| formula | system | theory | remark | lattice thermal conductivity at 300 K (with only the defect's mass change) [W/(m K)] |
|---|---|---|---|---|
| monoclinic gallium sesquioxide | As_O, three-coordinate oxygen site bonded to two tetrahedral gallium atoms, defect charge +1, 1 × 10²⁰ defects per cm³, scattering by free carriers excluded, orientationally averaged | PBEsol (partly with r²SCAN force constants) + T-matrix and Boltzmann transport | the same calculation in r2SCAN missed its lab check on dopants that give free carriers | 16.0 |